β-Ga<sub>2</sub>O<sub>3</sub> (C2/m) with 4.17% Ta occupancy of the Ga sublattice (N_Ta = 1.6×10²¹ cm⁻³), periodic array of neutral dopants, site beside 6 O, at the undoped r2SCAN lattice, no spin-orbit coupling; TASK on r²SCAN geometries (remark: not checked against measurements; dopant states pin the Fermi level, so the carrier count is an estimate); Ta character of the CBM: 11 %; exchange splitting of the conduction band minimum (minority minus majority spin): -0.033 eV
amorphous TiO<sub>2</sub> with 4.1 OH per 100 Å² of surface, reaction O-[C6H11]* + Ru(EtCp)2 → O-Ru(EtCp)* + [C6H11]EtCp (Ru(EtCp)2 = bis(ethylcyclopentadienyl)ruthenium) at a full inhibitor layer of 3-hexyne (bound by hexyne + H* → C6H11*; 2.7 per nm²), less one molecule per cell,, 1.46 nm² cell; r²SCAN+rVV10 (remark: not checked against measurements; an unconfirmed saddle; one patch of a glass that a learned potential made); transition-state energy relative to the separated reactants: 1.22 eV; activation barrier from the adsorbed state: 2.31 eV
electron-induced heterolytic cleavage SiH(OSiH<sub>3</sub>) → Si(OSiH<sub>3</sub>)⁺ + H⁻ in the gas phase; r²SCAN-D4//ωB97X-D3(BJ) (remark: not checked against measurements); thermochemical threshold at 0 K: 8.74 eV
diamond-cubic germanium in #227, Sn at a substitutional site, neutral; PBEsol (partly with r²SCAN force constants) + T-matrix and Boltzmann transport (remark: the same calculation in r2SCAN missed its lab check; the host's gap nearly or wholly closes in this functional); defect concentration giving Δκ<sub>L</sub>/κ<sub>L</sub>,0 = −10% at room temperature: 3.9e+19 cm⁻³
a-In-Ga-Zn-O (In:Ga:Zn = 2:1:3) containing an H_i defect, charge +1, as a hydroxyl whose O is bonded to Zn at 2.06 Å, Zn at 2.07 Å, Zn at 2.07 Å, with the next O 1.69 Å from H; r2SCAN (remark: a learned potential made the glass; this method's wavenumbers just missed their lab check); harmonic wavenumber of the O–H stretching mode: 3011 1/cm; d(O–H): 1.000 Å; net atomic charge of H from Bader analysis: 0.61 e
the reaction SiClOH* → OH* + SiCl* on Si-terminated tetragonal WSi2(112); optB88-vdW//rev-vdW-DF2 (remark: the same calculation in rev-vdW-DF2 missed its lab check); activation barrier relative to the adsorbed reactant: 0.43 eV
wurtzite GaN with 33.3% Dy on the cation sublattice, stress-free, one quasi-random Ga32Dy16N48 cell, single domain; HSE06 (remark: the same calculation in r2SCAN+rVV10 missed its lab check); piezoelectric charge constant d33: 13.9 pm/V; piezoelectric charge constant d31: -6.1 pm/V; piezoelectric charge constant d15: -5.0 pm/V; effective d33,f of a film clamped by its substrate, along c: 7.55 pm/V
gas-phase dissociation RuCpMe(CO) → RuCp(CO) + CH3; r²SCAN-D4//ωB97X-D3(BJ) (remark: not checked against measurements); energy required to break the bond at T = 0 K: 2.39 eV
the gas-phase reaction RuOF → RuO + F; optB88-vdW//PBE0-D3(BJ) (remark: not checked against measurements; a ground state's spin is unsure; spin-orbit coupling is treated only roughly); reaction enthalpy at 298 K: 503.1 kJ mol⁻¹
clean (111) surface of copper, tetrakis(tert-butoxo)hafnium adsorbed on a full inhibitor layer of aniline (bound by aniline → C6H6N* + ½ H2; 5.4 per nm²), less one molecule per cell,, 1.48 nm² cell; r²SCAN+rVV10; shortest O–H distance between the molecule and an inhibitor (O in the molecule, H in the inhibitor): 2.51 Å; precursor Hf height relative to the top of the undisturbed layer (highest heavy atom): 3.9 Å; adsorbate net charge from Bader analysis: 0.00 e
bond-breaking step that turns adsorbed CH<sub>3</sub>N(CH<sub>3</sub>)CH<sub>2</sub>CH<sub>2</sub>NCH<sub>3</sub> into adsorbed CH<sub>3</sub>N(CH<sub>3</sub>)CH<sub>2</sub>CHNCH<sub>3</sub> plus hydrogen adatom on Ni/Si-terminated NiSi(111); rev-vdW-DF2 (remark: not checked against measurements); ΔE<sub>rxn</sub> (species adsorbed separately): -0.43 eV
amorphous SiO<sub>2</sub> with 4.1 OH per 100 Å² of surface, Si(NCO)4 adsorbed, 1.45 nm² cell; ωB97M-V//r²SCAN+rVV10 (remark: not checked against measurements; one patch of a glass that a learned potential made; the reference surface relaxed to a lower form; the slab has a lower form); adsorption energy of the intact molecule, negative when bound: -1.20 eV
gaseous Si(SH)2, name: bis(sulfanyl)silicon; B2GP-PLYP-D3(BJ)//ωB97X-D3(BJ) (remark: not checked against measurements); vertical ionization energy: 8.97 eV; AIE: 8.59 eV; vertical electron affinity (VEA): 0.34 eV; electron affinity E(optimized neutral) − E(optimized anion): 0.68 eV; vertical photodetachment energy of the anion: 1.28 eV
hydrogenated amorphous silicon carbide (SiC:H) with 42% H (modelled as Si40C44H60), reaction Si-CH3 + H2O → Si-OH + CH4 of one molecule with one Si-CH3 bond, at one 1.88 Å bond picked as typical, with the attacked Si bonded to 1 H and 3 C, and the leaving C to 3 H and 1 Si at angles of 109°, 111° and 115° to the bond, with the molecule beside it, before it reacts; r²SCAN+rVV10 (remark: the glass is a bond-switching model); separation between the Si under attack and the departing C: 1.88 Å; r(Si_attacked–O_molecule): 5.78 Å; O–H distance (O from the molecule, H the transferred atom): 0.97 Å; C···H distance (leaving atom to transferred atom): 5.58 Å
orthorhombic Hf0.5Zr0.5O2 between TiN(111) electrodes with 5.6 more O per nm², Ti atom (bonded to 7 O at 2.08 to 2.23 Å and 1 Zr at 2.62 Å; 3.1 Å from the defect's centre; 2.5 Å into the orthorhombic Hf0.5Zr0.5O2 from the electrode's outer plane that the polarization points towards) at Al on N's site (in the electrode's outer plane that the polarization points towards) in a stack; LAK ΔSCF on r²SCAN geometries (remark: atoms' shifts narrowly missed their lab check; one small model of the interface; the oxide has a head-to-head domain wall; includes a wider rearrangement of the stack; atoms move off their sites); E<sub>B</sub>(Ti 2p3/2) relative to E<sub>F</sub>, calibrated to one measured peak: 454.44 eV; Ti 2p core-level shift relative to the mean binding energy inside the defect-free electrode: -0.58 eV
Σ77 (645)[11-2] symmetric tilt grain boundary in CsCl-type RhAl; r2SCAN; nearest-neighbor Al-Al distance (shortest): 2.40 Å; min. Al-Rh interatomic distance, d<sub>min</sub>: 2.40 Å; nearest-neighbor Rh-Rh distance (shortest): 2.59 Å
ZnSe in F-43m, shifted antiphase boundary on (110), after sliding sideways from the ideal structure, repeated every 30 Å; HSE06 on r²SCAN geometries (remark: not checked against measurements; a shift away from the gap comes only from the repetition); theoretical band-gap shrinkage: 0.064 eV; valence-band offset relative to the perfect crystal (positive when the edge is higher): 0.104 eV; ΔE<sub>c</sub> relative to the perfect crystal (positive = higher in energy): 0.040 eV
4H-silicon carbide in #186, H–O defect pair (H<sub>i</sub>–O<sub>i</sub>), 4H polytype, charge -1, Cs symmetry, atom: the defect's O, with 1 C and 1 Si as neighbours; r2SCAN (remark: the structure may be metastable in r2SCAN); Einstein frequency along the stiffest axis (all other atoms fixed): 1031 1/cm; second-highest vibrational wavenumber from the single-atom partial Hessian (all other atoms frozen): 464 1/cm; Einstein wavenumber along the softest principal axis (all other atoms fixed): 167 1/cm
hydroxylated m-HfO<sub>2</sub>(001), OH_br density = 7.6 nm⁻² (br = bridging), reaction O-H* + (O)2Hf(NEtMe)2* → (O)3Hf(NEtMe)* + HNEtMe (later ligand exchange; following O-H* + Hf(NEtMe)4 → O-Hf(NEtMe)3* + HNEtMe and then O-H* + O-Hf(NEtMe)3* → (O)2Hf(NEtMe)2* + HNEtMe; the grafted Hf is bonded to three O of the surface), 1.06 nm² cell; HSE06-D3(BJ)//r²SCAN+rVV10 (remark: not checked against measurements); reaction energy to infinitely separated products (best site among those sampled): 0.81 eV
aqueous oxidation of the Si-Si bond of SiH(OH)-SiH2 in the ring SiH(OH)(SiH2)3 (a cluster model of amorphous silicon) by peracetic acid, 3 further explicit waters, etchant at 1 mol/L, multistep oxidation; PBE0-D3(BJ)/SMD//B3LYP-D4 (remark: this method missed its lab check); ΔG of the reactant complex vs. separated reactants (25 °C): 20.3 kJ mol⁻¹; Gibbs free energy of the intermediate (adduct) relative to the separated reactants at 25 °C: 56.0 kJ mol⁻¹; free energy of the second transition state (formation of the Si-O bond with cleavage of the Si-Si and O-O bonds) with respect to the isolated reactants at 25 °C: 64.5 kJ mol⁻¹; Gibbs energy ΔG of the post-reactive complex relative to the reactants at infinite separation (25 °C): -517.0 kJ mol⁻¹
reaction BeCl(g) + e⁻ → Be⁺(g) + Cl⁻(g) + e⁻; CCSD(T)//ωB97X-D3(BJ) (remark: not checked against measurements); thermochemical threshold at 0 K: 9.61 eV
rutile TiO2 with 2 Sc for Ti and 2 F for O in 8 formula units, lowest arrangement found, stress-free, space group P1; DD-PBE0 on r²SCAN+rVV10 geometries (remark: not checked against measurements); theoretical band gap: 3.84 eV
hydroxylated bixbyite In2O3(111), with 3.4 bridging OH per nm², band of the antisymmetric C-H stretch of CH3 bonded to Si (6 modes per cell) at the reacting site after the step O-H* + SiMe3(NMe2) → O-SiMe3* + HNMe2, 1.8 nm² cell; PBEsol (remark: the product may have lower forms); bond length averaged over the stretching bonds: 1.105 Å
gas-phase reaction Ta(NEt)(OiPr)3 → Ta(NEt)(OH)(OiPr)2 + propene; ωB97M-V//PBE0-D3(BJ) (remark: not checked against measurements); reaction enthalpy at 298 K: 73.0 kJ mol⁻¹; reaction Gibbs free energy at 298 K and 1 bar: 17 kJ mol⁻¹; reaction Gibbs free energy at 500 K and 1 bar: -23 kJ mol⁻¹; reaction Gibbs free energy at 700 K and 1 bar: -64 kJ mol⁻¹
an O vacancy near the interface of HfO2/SiO2 on Si(001), 1.1 Å into the amorphous HfO2 from interface 2, the first interface of SiO2 with HfO2, at a site bonded to 3 Hf; HISS (remark: one site in one model; a metastable level in HSE06; not converged with the cell's size; a lower structure may be missing; the same calculation in HSE06 missed its lab check); E<sub>t</sub> − E<sub>v</sub> (+2/+1), Si: 1.14 eV
the first transition state in the aqueous cleavage of the Si-O bond of Si(OH)F2-OSiH3 (a cluster model of SiO2) by HF with H3O⁺, 3 further explicit waters, etchant at 1 mol/L, its parts already together, associative path; at this point: Si-F forms and H transfer; B3LYP-D4/C-PCM; Si–O distance to the leaving group: 1.602 Å; magnitude of the imaginary vibrational frequency: 188 1/cm; forming Si–F bond distance: 2.314 Å; ∠(incoming group···central atom–leaving group): 80 degrees
H_i in amorphous InGaZnO<sub>4</sub>, 168-atom sample no. 5; HISS + transition-state theory with r²SCAN prefactors (remark: a learned potential made the glass; the activation energy is too high, to judge by measurements; the highest saddle's energy is only estimated); activation energy for defect diffusion (charge +1, 100–400 °C): 1.20 eV; log D<sub>0</sub> (base 10, D<sub>0</sub> in cm²/s) from the Arrhenius relation D = D<sub>0</sub> exp(-E<sub>a</sub>/kT), q = +1, 100 to 400 °C: -2.0
an isolated pair of neutral F and Ba atoms, lowest electronic state found, relative to the separate atoms; scalar-relativistic LDA (remark: not checked against measurements); interaction energy at a separation of 1.1 Å: 40.30 eV; interaction energy at a separation of 1.2 Å: 22.38 eV; interaction energy at a separation of 1.3 Å: 11.48 eV; interaction energy at a separation of 1.4 Å: 4.654 eV; interaction energy at a separation of 1.5 Å: 0.228 eV; interaction energy at a separation of 1.6 Å: -2.696 eV
Ca and Sn co-doped wurtzite AlN (8.33% and 8.33% of cation sites, respectively), stress-free, one quasi-random Al40Ca4Sn4N48 cell; r²SCAN+rVV10; average QTAIM atomic charge of Al: 2.49 e; average QTAIM atomic charge of Ca: 1.43 e; average QTAIM atomic charge of Sn: 2.04 e; average QTAIM atomic charge of N: -2.37 e
amorphous Ta<sub>2</sub>O<sub>5</sub> with 4.7 OH per 100 Å² of surface, reaction O-H* + MoOF4 → O-MoOF3* + HF, 1.27 nm² cell, gas at 10 Pa; transition-state theory on r²SCAN+rVV10 (remark: this method missed its lab check on sticking probabilities; a lower path may exist; a proton moves first, over the path's highest saddle; one patch of a glass that a learned potential made; the slab has a lower form; with estimated vibrations); lg(k<sub>rev</sub>/s⁻¹), T = 250 °C: 7.8; log10 of the reactive sticking probability at 250 °C: 0.0
Si<sub>28</sub>B<sub>6</sub>P<sub>4</sub>O<sub>75</sub> glass (a borophosphosilicate with Si, B and P in the atomic proportions 14:3:2), reaction P-O + H2O → P-OH + H-O of one molecule with one P-O bond, at one 1.58 Å bond picked for a low transition state, with the attacked P bonded to 4 O, and the leaving O to 1 P and 1 Si at an angle of 131° to the bond; r²SCAN+rVV10 (remark: barely checked against measurements; the glass is a bond-switching model; other bonds change too; probably about 0.2 eV too low, to judge by coupled cluster on molecules; the highest of 3 saddles; the H passes by way of another atom; a higher saddle may lie on the way); TS energy (relative to the isolated molecule and bare glass): 0.67 eV
β-silicon nitride, Al–C defect pair (Al<sub>Si</sub>–C<sub>N</sub>), charge 0, on the N site with 3 Si at 1.73 Å, atom: C with 1 N at 1.72 Å, 2 Si at 1.86 Å and 1 Al at 1.98 Å, part of the defect; PBEsol ΔSCF on r²SCAN geometries (remark: such values missed their lab check); C 1s BE shift referenced to the carbon-on-silicon defect with charge 0: -5.40 eV